Q: What does LDA give for V₃TeSe (Cmcm) (remark: doubtful: it includes the strain energy of another functional's geometry)?
A: The alloy formation enthalpy from the I4/mmm parent compounds V₃Te₂ and V₃Se₂ is 0.406 meV atom⁻¹.